First-principles data

amorphous SiO2 surface with 1.4 free OH/nm², etch step (*O)2SiF2 + HF(g) + HF(g) → (*O)SiF3 + *OH + HF(g) (HF breaking the Si-O back bond, with a second HF as the proton's relay; once the site has reacted with 1 HF), cleavage of the 1.59 Å bond of the Si initially coordinated by F at 1.58 and 1.58 Å and O at 1.59 and 1.61 Å, cell area 1.45 nm²
functional: transition-state theory on rev-vdW-DF2//r2SCAN+rVV10
remark: r2SCAN+rVV10 missed its lab check on barriers; one patch of a glass that a learned potential made; one site of one small amorphous model; other bonds change too; the surface is metastable, as it has a lower form
log10 of the rate constant in s⁻¹ for reaction from the adsorbed state at 25 °C: -6.4
log10 of the rate constant in s⁻¹ for reaction from the adsorbed state at 250 °C: 1.0
log10 of the rate constant in s⁻¹ for reaction from the adsorbed state at 600 °C: 4.9

Si(110), with one H on each top Si atom, etch step (*Si)(*SiH)2SiI + I(g) → (*SiH)2SiI2 + *Si• (I• breaking the Si-Si back bond), 1.25 nm² cell
functional: transition-state theory on HSE06-D3(BJ)//r2SCAN+rVV10 with a CCSD(T) cluster correction
remark: this method missed its lab check on barriers; semilocal DFT tends to lower or remove radicals' barriers
log10 of the rate constant (s⁻¹) from the adsorbed state at 25 °C: -1.0
log10 of the rate constant (s⁻¹) from the adsorbed state at 250 °C: 5.0
log10 of the rate constant (s⁻¹) from the adsorbed state at 600 °C: 8.2

β-Si3N4(0001) surface with 6.0 NH2/nm² and 6.0 NH/nm², reaction N-H* + SiMe2(OMe)2 → N-SiMe2(OMe)* + MeOH (first ligand exchange), A_cell = 1.50 nm²
functional: transition-state theory on HSE06-D3(BJ)//r2SCAN+rVV10 with a ωB97M-V cluster correction
remark: r2SCAN+rVV10 missed its lab check on barriers; a higher saddle may lie on the way
log10 of the rate constant (s⁻¹) for reaction from the adsorbed state at 100 °C: -5.0
log10 of the rate constant (s⁻¹) for reaction from the adsorbed state at 200 °C: -1.7
log10 of the rate constant (s⁻¹) for reaction from the adsorbed state at 300 °C: 0.5
log10 of the rate constant (s⁻¹) for reaction from the adsorbed state at 400 °C: 2.0

Si0.5Ge0.5(100)(2×1) with two H per dimer (one on each atom), etch step (*Ge)(*Si)(*SiH)GeF + HF(g) + H2O(g) → (*Ge)(*SiH)GeF2 + *SiH + H2O(g) (HF breaking the Ge-Si back bond, with H2O as the proton's relay), initial d(Ge–F) = 1.77 Å, d(Ge–Si) = 2.40 and 2.47 Å, d(Ge–Ge) = 2.44 Å at the reacting Ge, cleaved bond 2.40 Å, cell area 1.22 nm²
functional: transition-state theory on rev-vdW-DF2//r2SCAN+rVV10
remark: r2SCAN+rVV10 missed its lab check on barriers; one random arrangement of the alloy
log10 of the rate constant in s⁻¹ for reaction from the adsorbed state at 25 °C: -15.1
log10 of the rate constant in s⁻¹ for reaction from the adsorbed state at 250 °C: -3.8
log10 of the rate constant in s⁻¹ for reaction from the adsorbed state at 600 °C: 2.3

hydroxylated anatase TiO2(001), with 4.7 terminal OH per nm², reaction O-Ti(NMe2)3* → O-Ti(NMe2)(NMeCH2)* + HNMe2 (hydrogen transfer between ligands; following O-H* + Ti(NMe2)4 → O-Ti(NMe2)3* + HNMe2; the grafted Ti is bonded to one O of the surface), 1.28 nm² cell
functional: transition-state theory on rev-vdW-DF2//r2SCAN+rVV10
remark: not checked against measurements; the products lie above the transition state; the starting surface has a lower form
common logarithm of the reaction rate constant over the barrier (s⁻¹) at T = 100 °C: -7.4
common logarithm of the reaction rate constant over the barrier (s⁻¹) at T = 200 °C: -3.3
common logarithm of the reaction rate constant over the barrier (s⁻¹) at T = 300 °C: -0.5
common logarithm of the reaction rate constant over the barrier (s⁻¹) at T = 400 °C: 1.4

GaN (10-10) (clean surface, in-plane strain +1.5%), reaction NH3(g) → NH2* + H* (dissociative adsorption; NH2 goes to the Ga atom and H to the N atom) at two bonded surface atoms (bare Ga and bare N), in-plane supercell area 1.35 nm²
functional: transition-state theory on rev-vdW-DF2//r2SCAN+rVV10
remark: r2SCAN+rVV10 missed its lab check on barriers
log10 of the rate constant in s⁻¹ from the adsorbed state at 700 °C: 9.7
log10 of the rate constant in s⁻¹ from the adsorbed state at 900 °C: 10.3
log10 of the rate constant in s⁻¹ from the adsorbed state at 1100 °C: 10.8

hydroxylated α-Al2O3(0001) (15.3 bridging OH nm⁻²), reaction O-H* + Sn(tBu)(NMe2)3 → O-Sn(tBu)(NMe2)2* + HNMe2 (first ligand exchange), A_cell = 1.37 nm²
functional: transition-state theory on rev-vdW-DF2//r2SCAN+rVV10
remark: r2SCAN+rVV10 missed its lab check on barriers; a lower path may exist
log10 of the rate constant (s⁻¹) for reaction from the adsorbed state at 100 °C: 2.0
log10 of the rate constant (s⁻¹) for reaction from the adsorbed state at 200 °C: 4.2
log10 of the rate constant (s⁻¹) for reaction from the adsorbed state at 300 °C: 5.6
log10 of the rate constant (s⁻¹) for reaction from the adsorbed state at 400 °C: 6.6

hydroxylated bixbyite Y2O3(111) (3.1 bridging OH nm⁻²), reaction O-H* + AlMe3 → O-AlMe2* + CH4 (first ligand exchange), in-plane supercell area 1.94 nm²
functional: transition-state theory on rev-vdW-DF2//r2SCAN+rVV10
remark: r2SCAN+rVV10 missed its lab check on barriers; a lower path may exist
log10 of the rate constant in s⁻¹ from the adsorbed state at 100 °C: -2.8
log10 of the rate constant in s⁻¹ from the adsorbed state at 200 °C: 0.5
log10 of the rate constant in s⁻¹ from the adsorbed state at 300 °C: 2.6
log10 of the rate constant in s⁻¹ from the adsorbed state at 400 °C: 4.1